DFT results

Bi2SbTe3 [P3m1], neutral Sb vacancy (6-fold site), 36-atom cell
functional: PBE+D3(BJ)
mean outward shift of the defect site's first shell of neighbours: -0.022 Å
largest shift of a host atom: 0.144 Å

trigonal ordered MoS0.5Se1.5 [No. 156], neutral Vac_Mo center (next to 6 Se), calculated in a cell of 24 atoms
functional: PBE+D3(BJ)
mean outward shift of the defect site's first shell of neighbours: -0.081 Å
largest shift of a host atom: 0.089 Å

In4AsN3 [P-43m], neutral In vacancy, 32-atom cell
functional: DFT-PBEsol
mean outward shift of the defect site's first shell of neighbours: -0.759 Å
largest shift of a host atom: 2.174 Å

full-Heusler NbFe2Al, neutral Vac_Nb center, calculated in a cell of 32 atoms
functional: DFT-PBE
mean outward shift of the defect site's first shell of neighbours: -0.044 Å
largest shift of a host atom: 0.044 Å

trigonal ZrTe2 [No. 164], neutral Vac_Zr center, 27-atom supercell at +1% (0001) epitaxial strain
functional: PBE+D3(BJ)
mean outward shift of the defect site's first shell of neighbours: -0.108 Å
largest shift of a host atom: 1.032 Å

Fe2CoNiB4 [Pm], neutral Co vacancy, 32-atom cell
functional: DFT-PBE
mean outward shift of the defect site's first shell of neighbours: 0.013 Å
largest shift of a host atom: 0.074 Å

Si2GeSn [P-4m2], neutral Si-on-Ge antisite, 32-atom cell
functional: DFT-PBE
mean outward shift of the defect site's first shell of neighbours: -0.052 Å
largest shift of a host atom: 0.052 Å

orthorhombic In3GaPSb3 [No. 38], neutral Vac_Ga center, calculated in a cell of 32 atoms
functional: DFT-r2SCAN
mean outward shift of the defect site's first shell of neighbours: -0.335 Å
largest shift of a host atom: 0.430 Å

Hf3ZrO8 [I-42m], neutral Hf vacancy (site 2 of 2), 24-atom cell
functional: DFT-PBEsol
mean outward shift of the defect site's first shell of neighbours: 0.275 Å
largest shift of a host atom: 0.368 Å

monoclinic ordered Sn0.5Si0.125Ge0.375 [No. 6], neutral Vac_Ge center (site 3 of 3), calculated in a cell of 32 atoms
functional: DFT-PBEsol
mean outward shift of the defect site's first shell of neighbours: -0.479 Å
largest shift of a host atom: 0.618 Å

tetragonal In2PN [No. 115], neutral Vac_P center, calculated in a cell of 32 atoms
functional: DFT-PBE
mean outward shift of the defect site's first shell of neighbours: -0.225 Å
largest shift of a host atom: 0.373 Å

cubic V6AlSb [No. 200], neutral Va_Al center, calculated in a cell of 32 atoms
functional: DFT-PBE
mean outward shift of the defect site's first shell of neighbours: -0.018 Å
largest shift of a host atom: 0.033 Å